First-principles data

PBEsol ΔSCF on r2SCAN+rVV10 geometries predicts that an N atom (bonded to 2 C and Hf; accepting an H bond from O; one of 3 alike) of intact adsorbed Hf(NMe2)4 on hydroxylated (111) surface of MgO with a bridging OH coverage of 13.1 nm⁻² (surface concentration Γ = 1.09 nm⁻²) (remark: not checked against measurements) has a ΔE$_B$(N 1s) vs. N bonded to 2 C and 1 Hf in Hf(NMe2)4(g) of -1.84 eV. hybrid DFT (HSE06) predicts that W on Hf's site next to interstitial H in monoclinic HfO2 (P21/c) (net spin 1 μB at charge 0 and 2 μB at charge -1) (remark: the host also self-traps holes; such barriers missed their lab check, and real ones can be far lower) has a Marcus hole-capture barrier, q = -1 of 2.22 eV. DFT-PBEsol predicts that a single Cu adatom on the Al_0.75Pb_0.25 top layer of Al(111) (remark: not checked against measurements; the adatom is metastable, as it's lower once it enters or rearranges the surface; the added element's arrangement is assumed) has an adatom migration barrier for hopping in the most favourable direction of 0.728 eV and an exchange-mechanism migration barrier of the adatom at the surface of 0.537 eV. HSE06 on r2SCAN geometries predicts that a Ga atom (bonded to 4 O; 3.73 Å from the defect) at an O vacancy (charge +2; the missing O was bonded to 2 Ga and 1 Zn; nearest metals Zn at 2.1 Å, Ga at 2.1 Å, Ga at 2.5 Å, Ga at 3.1 Å and Ga at 3.7 Å) in amorphous Ga-Zn-O with Ga:Zn = 1:1 (remark: such values missed their lab check; a learned potential made the glass; includes a lasting rearrangement of the glass) has a ⁷¹Ga quadrupole coupling constant (C_Q) of -14.7 MHz. hybrid DFT (HSE06) predicts that Mg on Si's site next to N on C's site in 4H-SiC (P63mc) (4H polytype, charge 0, spin 1/2, on the hexagonal site of C and the quasi-cubic site of Si, about C1 symmetry, nucleus: Si with 4 C at 1.85 to 1.89 Å, 1.85 Å from the atom with the most spin) (remark: the isotropic part lacks core polarization) has a ²⁹Si HFC A$_{xx}$ (principal value of smallest magnitude) of 28.9 MHz, a ²⁹Si A-tensor principal component of second-largest magnitude of 29.1 MHz and a ²⁹Si HF tensor principal value A$_{ii}$ (largest in magnitude) of 30.3 MHz. PBEsol with spin–orbit coupling + Landauer transport predicts that Cl in fcc Ir (at the Σ5 (001) twist GB) (sitting substitutionally on Ir positions, solute excess counted as 1.35 solute atoms per nm²) (remark: the same calculation in r2SCAN missed its lab check on pure metals' clean boundaries; may not be converged) has a RA_doped − RA_clean of 0.062 fΩ m², an AR of 0.673 fΩ m², a mean electron reflection probability of 56.4 % and a Landauer conductance divided by cross-sectional area of 0.8379 ×10¹⁵ S/m². LAK on r2SCAN geometries gives an In atom (neighbours O at 2.03, 2.05, 2.22, 2.26, 2.27 and 2.60 Å; nearest metal Zn at 3.13 Å; 4.59 Å from the defect) at an O vacancy holding one H (charge 0; as H on metal; the missing O was bonded to 2 In and 1 Ga; nearest metals In at 1.7 Å, In at 2.1 Å, Ga at 2.9 Å, Zn at 3.0 Å and Ga at 3.1 Å) in low-density amorphous structure of InGaZnO$_4$ at 5.53 grams per cubic centimetre (remark: a learned potential made the glass; it may ionize in a larger cell; this form is never the stable one in HSE06) an integrated s spin density within the atom's PAW sphere of 0.002 electrons, a l = 1 projected spin population in the atom's PAW augmentation sphere of 0.000 electrons and a local d spin magnetization in the PAW sphere of 0.000 electrons. PBE0-D3(BJ)/SMD//B3LYP-D4 predicts that acid hydrolysis of the Ge–O bond in the GeO$_2$ cluster model Ge(OH)$_3$-OGe(OH)$_3$ by aqueous H$_3$O⁺ (plus 4 explicit H2O, etchant conc. 1 M, proceeding associatively) (remark: this method missed its lab check; the change with temperature is unreliable; probably too high, as the hydronium must stay beside the bond) has a log10 k (Eyring, per bond, k in s⁻¹, 80 °C, 1 M etchant) of 4.3 and a log10 k (Eyring, per bond, k in s⁻¹, 160 °C, 1 M etchant) of 3.7. HSE06 on r2SCAN+rVV10 geometries predicts that polar orthorhombic (Pca21) ZrO$_2$ with Zn on 6.25% of the cation sites and Mo on 6.25% of the cation sites (0 GPa, Zr$_{28}$Zn$_2$Mo$_2$O$_{64}$ quasirandom supercell, single configuration) (remark: not checked against measurements) has a computed bandgap (counting any defect levels) of 3.2 eV. r2SCAN ΔSCF gives a Ga atom (neighbours O at 1.84, 1.86 and 1.89 Å; H at 1.56 Å; nearest metal Ga at 2.78 Å; 1.56 Å from the defect) at an O vacancy holding one H (charge -1; as H on metal; the missing O was bonded to 3 Ga; nearest metals Ga at 1.2 Å, Ga at 1.8 Å, Ga at 2.8 Å, Ga at 2.9 Å and Zn at 3.5 Å) in amorphous Ga-Zn-O with Ga:Zn = 2:1 (remark: not checked against measurements; a learned potential made the glass; metals trap two of the electrons; without the cell's charged background, about 0.2 eV higher per unit of positive charge) a Ga 2p binding energy relative to the average for gallium in the defect-free film of -0.45 eV. LDA on r2SCAN+rVV10 geometries predicts that a slab model of the orthorhombic Pca21 ZrO$_2$ (001) surface (free-standing, 6 cation layers) (polar axis c, 1×2 cell, 2 OH⁻ on the positive face and 2 H⁺ on the negative face, co-doped with 1 Nb for Zr and 1 N for O per 53 Å² cell, dopants in the outermost cation layer at the positive face) (remark: not checked against measurements; includes a lasting rearrangement of the host) has a Nb substitution energy, monoclinic NbON consumed and monoclinic ZrO$_2$ produced of -0.503 eV per Nb. HSE06 ΔSCF on r2SCAN+rVV10 geometries gives a surface O atom (bonded to H and 2 La, and to Zr of the adsorbate; level with the adsorbate-free surface's top heavy atom; one of 2 alike) beside the adsorbed product of the step O-Zr(C5H5)(NMe2)2* + H2O → O-Zr(C5H5)(NMe2)(OH)* + HNMe2 (earlier: ZrCp(NMe2)3 binds at O-H and loses NMe2 as HNMe2) on hydroxylated hexagonal La2O3(0001), with 10.0 OH per nm² (coverage 0.83 per nm²) (remark: its lab check passed, but had no case like this; one of several forms of this termination; the surface is metastable, as it has a lower form; the product may have lower forms; a little less sure, as it converged slowly) an E$_B$(O 1s) (adsorbate-free surface E$_{vac}$ = 0, calibrated to one experimental line) of 534.42 eV. LAK on r2SCAN geometries predicts that an O atom (bonded to 1 In and 3 Zn; 3.28 Å from the defect) at interstitial H (charge -1; as a hydroxyl; nearest metals Zn at 2.4 Å, Zn at 2.4 Å, Zn at 2.4 Å, Zn at 2.4 Å and In at 2.5 Å) in amorphous In-Zn-O with In:Zn = 1:2 (remark: such values missed their lab check; a learned potential made the glass; it may ionize in a larger cell; metals trap two of the electrons, and in HSE06 such forms are almost never as stable as charge +1; the sign means little, as η is near 1) has a nuclear quadrupole coupling constant C_Q of ¹⁷O of 2.39 MHz. harmonic transition-state theory on rev-vdW-DF2 gives the reaction Si2Cl6* → 2 SiCl3* on Co/Si-terminated CoSi(100) precovered with 0.6 iPr-dad per nm² (1.56 nm² cell, iPr-dad: 1,4-diisopropyl-1,4-diazabutadiene) (remark: this method missed its lab check on clean surfaces' barriers; the saddle is mainly another motion than the bond's breaking; may be too fast, as any rise to the separated fragments isn't counted; further bonds break past the saddle) a log10 of the reactive uptake coefficient at 300 °C, excluding site blocking by the layer of 0.0. r2SCAN+rVV10 gives one Co adatom on strained Mo(110) (ε$_{xx}$ = ε$_{yy}$ = +1.5%) (remark: not checked against measurements; functionals disagree on its spin) an adatom migration barrier for hopping in the most favourable direction of 0.404 eV. PBEsol on HSE06 geometries gives an O vacancy (charge +2; 5.6 Å into the amorphous ZrO2 from the interface; nearest its centre are O at 1.7 Å, Zr at 2.5 Å and O at 2.6 Å) in a stack of amorphous Al$_2$O$_3$ with an amorphous ZrO$_2$ overlayer (remark: atoms' shifts narrowly missed their lab check; one small model of the interface; includes a wider rearrangement of the stack) a defect-induced initial-state O 1s CLS of a single atom at 1.7 Å from the centre of the defect of -0.05 eV, a defect-induced initial-state Zr 3d CLS of a single atom at 2.5 Å from the centre of the defect of 0.09 eV, a defect-induced initial-state O 1s CLS of a single atom at 2.6 Å from the centre of the defect of 0.33 eV, a mean initial-state Zr 3d core-level shift (CLS) in binding energy due to the defect for 2 atoms at 2.6 Å from its centre of 0.19 eV, a mean defect-induced chemical shift of the oxygen 1s binding energy (initial state, 2 atoms, lower-valued of 2 environments at 2.8 Å from the defect centre) of 0.18 eV and a defect-induced O 1s XPS binding energy shift in the initial-state approximation for the one atom of the higher-valued of 2 types located 2.8 Å from the center of the defect of 0.39 eV. rev-vdW-DF2 gives an ordered monolayer of the thiol C12H10S (R-SH → RS* + ½ H2, R = biphenyl-4-yl) on adsorbate-free Ni(111) surface (4.81 molecules/nm², 2 per cell) (remark: not checked against measurements) a ΔE$_{rxn}$ per molecule (vs uncoated surface + gas, negative if favourable) of -2.25 eV, an area-normalised energy of reaction between the uncoated substrate and the vapour (negative when exothermic) of -10.8 eV/nm² and a work function of the surface without the monolayer of 5.36 eV. DFT (r2SCAN) predicts that gallium antimonide (F$\bar{4}$3m) (stretched equally in all directions within (111), thickness unconstrained) has an in-plane Cauchy stress (σ$_1$ + σ$_2$)/2 under 0.8% biaxial strain of 0.96 GPa, an in-plane Cauchy stress (σ$_1$ + σ$_2$)/2 under 2% biaxial strain of 2.26 GPa, an in-plane Cauchy stress (σ$_1$ + σ$_2$)/2 under 4% biaxial strain of 4.15 GPa, an in-plane Cauchy stress (σ$_1$ + σ$_2$)/2 under 6% biaxial strain of 5.64 GPa, an in-plane Cauchy stress (σ$_1$ + σ$_2$)/2 under 8% biaxial strain of 6.80 GPa and an in-plane Cauchy stress (σ$_1$ + σ$_2$)/2 under 10% biaxial strain of 7.72 GPa. LC-ωPBE-D3(BJ)/SMD//B3LYP-D4 with no outer waters predicts that the aqueous conversion of [Pd(C2H7NO)2]²⁺ (square planar, singlet, ligand bound by 2 alcohol OH and 2 amine N, protonated at coordinated alcohol O ×2) to [Pd(C2H7NO)2(H2O)2]²⁺ (square planar, singlet, ligand bound by 2 amine N, protonated at alcohol O ×2) (balanced by liquid water; ligand, in any protonation state: ethanolamine) (remark: not checked against measurements) has a Gibbs energy change under standard-state conditions at 25 °C of 24.0 kJ mol⁻¹. r2SCAN+rVV10 gives Hf$_{0.75}$Zr$_{0.25}$O$_2$ with the monoclinic P21/c structure and 3.12% cationic substitution by Si (0 GPa, Hf$_{23}$Zr$_8$SiO$_{64}$ quasirandom supercell, single configuration) an average Bader charge per Si atom of 3.28 e, an average Bader charge per Hf atom of 2.72 e, an average Bader charge per Zr atom of 2.69 e and an average Bader charge per O atom of -1.36 e. hybrid DFT (HSE06) predicts that the oxygen vacancy with an added fluorine atom near the interface of Al$_2$O$_3$ deposited on GaN(0001) (depth 4.8 Å in a-Al$_2$O$_3$ from interface 1 with the Ga face (0001) of GaN) (remark: one site in one model; shallow levels aren't counted) has a sole stable charge state within the GaN band gap of 1 e. HSE06//r2SCAN+rVV10 predicts that the reaction HF(g) → HF(surface, split or whole) on β-Si3N4(10-10) with 4.5 NH2 and 4.5 NH per nm², after adsorbing 6.0 HF per nm² (1.32 nm² cell) (remark: not checked against measurements) has a cumulative average reaction energy up to this coverage, starting from zero of -1.24 eV and a coverage-averaged reaction energy, 4.5 nm⁻² → this coverage of -0.94 eV. r2SCAN+rVV10 predicts that rutile TiO$_2$ codoped with 1 Zn_Ti and 2 Ta_Ti per 16 f.u. (lowest in energy of the arrangements tried, relaxed to σ$_{ij}$ = 0, Cm space group) (remark: not checked against measurements; the rutile cell can't hold a distortion that may lower it) has an effective number of nearest neighbors around Ta of 6, a max. Ta displacement from ideal site of 0.04 Å, an average length of the bonds to zinc of 2.058 Å, a shortest nearest-neighbour bond length at Zn sites of 2.048 Å, an effective number of nearest neighbors around Zn of 6 and a max. Zn displacement from ideal site of 0.03 Å. HSE06 ΔSCF on r2SCAN geometries gives substitutional Ru on the Cd site (Ru$_\text{Cd}$) in zinc-blende cadmium telluride (charge +2, atom: Te with 1 Ru at 2.55 Å and 3 Cd at 2.98 Å, 2.6 Å from the defect) (remark: such values missed their lab check, which had only other elements) a Te 3d binding energy shift with respect to the pristine bulk of 0.97 eV. DFT-PBEsol gives S randomly substituted for Rh in rhodium metal (Fm$\bar{3}$m) (defect-to-lattice-site ratio 12.0:100) (remark: many defects may have changed form on relaxing; not fully relaxed) a DOS at E$_F$ of 1.2 states/(eV atom). DD-PBE0 on HSE06 geometries predicts that Al on B's site next to O on N's site in h-BN (P63/mmc) (at the measured lattice, charge 0, spin 1/2, about Cs symmetry, nucleus: N with 3 B at 1.44 to 1.47 Å, 1.47 Å from the atom with the most spin, mean of 2 alike) has a ¹⁴N isotropic hyperfine coupling constant of 10.8 MHz, an axial part b of the ¹⁴N hyperfine interaction (A∥ = a$_{iso}$ + 2b) of 2.76 MHz, a ¹⁴N quadrupole coupling constant e²qQ/h of -0.55 MHz and a Voronoi spin population of the atom of 0.055 electrons. HSE06 on r2SCAN geometries gives a Zn atom (bonded to 4 O; 3.37 Å from the defect) at an O vacancy holding one H (charge -1; as H on metal; the missing O was bonded to 4 Zn; nearest metals Zn at 1.6 Å, Zn at 1.8 Å, Zn at 1.8 Å, Zn at 2.5 Å and Zn at 3.4 Å) in amorphous Ga-Zn-O with Ga:Zn = 1:5 (remark: such values missed their lab check; a learned potential made the glass; metals trap two of the electrons, and in HSE06 such forms are almost never as stable as charge +1) an electric quadrupole interaction constant C_Q(⁶⁷Zn) of 29.3 MHz. PBEsol on HSE06 geometries predicts that a Mn interstitial (Mn$_\text{i}$) in zinc-blende GeSi (F$\bar{4}$3m) (an ordered alloy, charge 0, spin 3/2, about C3v symmetry, nucleus: Si with 4 Ge at 2.39 to 2.48 Å and 1 Mn at 2.45 Å, 2.45 Å from the atom with the most spin, mean of 3 alike) (remark: the ground state is unsure) has a Voronoi spin population of the atom of 0.041 electrons. PBEsol on HSE06 geometries predicts that Tc on Zr's site in monoclinic ZrO2 (P21/c) (charge +2, spin 1/2, about C1 symmetry, nucleus: Zr with 7 O at 2.04 to 2.27 Å, 3.44 Å from the atom with the most spin) has a Voronoi spin population of the atom of 0.007 electrons. r2SCAN+rVV10 gives a bilayer of GaSe-type GaInS2 (S-Ga-In-S from the bottom) on GaSe sliding from AbbA BaaB to AbbA CbbC stacking (stacking order: bottom → top, anions: uppercase, in-plane lattices: strained to match) (remark: not checked against measurements) an interlayer binding energy (in AbbA BaaB stacking) of 14.92 meV/Å², a sliding barrier out of AbbA BaaB stacking of 15.34 meV per unit cell, a sliding barrier per area (out of AbbA BaaB stacking) of 1.273 meV/Å² and a barrier to interlayer sliding starting from AbbA CbbC stacking of 14.02 meV per unit cell. B3LYP-D4/C-PCM gives INT2 for Si–O bond cleavage in Si(OSiH$_3$)(OH)$_2$-OSiH$_3$ (SiO$_2$ cluster model) by aqueous HF$_2$⁻ (2 further explicit waters, etchant at 1 mol/L, associative path; at this point: adduct) a Si-O bond distance (bond to the leaving group) of 1.896 Å, a silicon–fluorine distance in the new bond of 1.705 Å and an entering group–reaction centre–leaving group bond angle of 176 °. HSE06 (partly with r2SCAN force constants) + T-matrix and Boltzmann transport predicts that substitutional Pd on the Ga site (Pd$_\text{Ga}$) in β-gallium(III) oxide (C2/m) (q = +1 defect on the Ga(oct) site, excl. free-carrier scattering, directional avg.) (remark: the same calculation in r2SCAN missed its lab check on dopants that give free carriers; the defect's scattering is probably a little low) has a critical defect density n$_c$ for a 10% loss of lattice thermal conductivity (LTC) at 300 K of 2.3e+20 per cm³.